First-principles data

Within sX-LDA, AlB2As3 (space group P63mc) (on the lattice of AlB2P3) is found to have a calculated band gap of 0.00 eV.
CaZrN2 (space group R-3m) was studied in BEEF-vdW, where its calculated smallest direct gap equals 1.198 eV.
Y2InGa2As5 (space group I4mm) was studied in OFR2, where its calculated band gap equals 0.00 eV.
Within GLLB-SC, cubic perovskite CsPbCl$_{3}$ is found to have a hole mass (harmonic mean over directions) of 0.240 m_e.
Within GGA-PBEsol, ordered Ba$_{0.5}$Sr$_{0.5}$Co$_{2}$C$_{2}$ (space group #97) is found to have a lowest optical phonon at the zone centre (negative if imaginary) of -299.4 cm⁻¹.
Within LDA, Co6Ga5Ge (space group Cmmm) (no spin) is found to have a calculated band gap of 0.00 eV.
Kr (space group #225) (external pressure of 1.5 GPa) was studied in HSE06+D3, where its calculated smallest direct gap equals 8.804 eV. In the lab, Kr (solid, Fm-3m) at ambient pressure shows a band gap of 11.6 eV (single crystal).
Within SevenNet-l3i5+D3(BJ) (machine-learned potential), NaScSn$_{2}$O$_{6}$ (space group #146) is found to have a shear modulus (Hill average) of 67.12 GPa, a Young's modulus (Hill average) of 173.9 GPa, an elastic constant C11 of 247.4 GPa, an elastic constant C12 of 116.3 GPa, an elastic constant C13 of 89.37 GPa and an elastic constant C33 of 201.4 GPa.